Calculated properties

Calculations on In6NP4As (#156) with OFR2 yield a volume of 24.1 Å³/atom. Calculations on CaSnSe2 (#123) with MS2 yield a volume of 26.4 Å³/atom. With DFT-r2SCAN, we obtain for GaSnSb (P-3m1) (-3% uniaxial strain along [1-100]) a volume of 30.8 Å³/atom. With r2SCAN+D3(BJ), we obtain for GaBP2 (#160) (+3% [1-100] uniaxial strain) a volume of 15.9 Å³/atom. With DFT-PBEsol, we obtain for CdTl4P4S (R3m) a volume of 26.7 Å³/atom. Calculations on PtPdNi2Si2 (#99) (-1.6% [001] uniaxial strain) with MACE-MPA-0 (machine-learned potential) yield a volume of 12.8 Å³/atom. Calculations on PdB4 (#166) with HISS+SOC yield a volume of 8.0 Å³/atom. With DFT-r2SCAN, we obtain for CaB2ZrO6 (#167) a volume of 11.5 Å³/atom.